First-principles data

Crystal & Case & Functional & Remark & Mean defect-induced chemical shift of the silicon 2p binding energy (initial state, 2 atoms at 1.7 Å from the defect centre) [eV] & Defect-induced initial-state ΔE$_{B}$(O 1s) for one atom at a distance of 2.6 Å from the defect center [eV] & Defect-induced initial-state ΔE$_{B}$(O 1s) for one atom at a distance of 2.7 Å from the defect center [eV] & Defect-induced initial-state ΔE$_{B}$(O 1s) for one atom at a distance of 2.8 Å from the defect center [eV] & Defect-induced initial-state ΔE$_{B}$(O 1s) for one atom at a distance of 2.9 Å from the defect center [eV] & Defect-induced chemical shift of the silicon 2p binding energy (initial state, one atom, lower-valued of 2 environments at 3.1 Å from the defect centre) [eV] \\
\hline
SiO$_{2}$/Si(001) stack (structure 2) & regular Si-Si bond with added NH (charge 0; 1.4 Å into the Si from the interface; nearest its centre are N at 0.1 Å, H at 1.1 Å and Si at 1.7 Å) in a stack & PBEsol on HSE06 geometries & atoms' shifts narrowly missed their lab check; one small model of the interface & -0.06 & -0.07 & -0.09 & -0.08 & 0.23 & -0.12 \\